Simulation summary

[r2SCAN+rVV10 shifted to the HSE06 gap] C11H17NO4 (#9): refractive index in the long-wavelength limit = 1.58, high-frequency dielectric constant = 2.49, index of refraction n for 589 nm light = 1.59, birefringence Δn at long wavelengths = 0.104, Δn(589 nm) = 0.110, V-number = 60
[r2SCAN+rVV10] Rb3Tl4InI8 (R-3m): EFG tensor eigenvalue V_zz for Rb = 0.48 ×10²¹ V/m², Rb-site field-gradient asymmetry parameter = 0.86, absolute value of the nuclear quadrupole coupling constant of rubidium = 1.55 MHz, Rb NQR frequency ν_NQR (highest line) = 0.868 MHz, EFG tensor eigenvalue V_zz for In = -0.42 ×10²¹ V/m², In-site field-gradient asymmetry parameter = 0.00
[r2SCAN+rVV10] Y8As3PSe3 (R-3m): mean atoms-in-molecules (AIM) basin volume for Y = 18.5 Å^3, mean atoms-in-molecules (AIM) basin volume for As = 33.6 Å^3, mean atoms-in-molecules (AIM) basin volume for P = 30.5 Å^3, mean atoms-in-molecules (AIM) basin volume for Se = 32.5 Å^3
[r²SCAN] Ca3YNi8 (#160): formation enthalpy = -0.2 eV/atom
[r²SCAN] MgGe(BO3)2 (R-3): K_0 = 168 GPa
[r2SCAN+U+rVV10] CsTiI3 (#15): hole mass 2° off the c-axis = 2.4 m₀, effective mass of holes at 2° to the bc-plane normal = 7.8 m₀, effective hole mass parallel to b = 34 m₀
[r2SCAN+U+rVV10] Tl4CrBr7 (#12): shortest Cr–Br distance = 2.52 angstrom, shortest Tl–Br distance = 2.96 angstrom
[r²SCAN] TiVRhGa (#216): mean atoms-in-molecules (AIM) basin volume for Ti = 10.1 Å^3, mean atoms-in-molecules (AIM) basin volume for V = 12.1 Å^3, mean atoms-in-molecules (AIM) basin volume for Rh = 20.7 Å^3, mean atoms-in-molecules (AIM) basin volume for Ga = 14.7 Å^3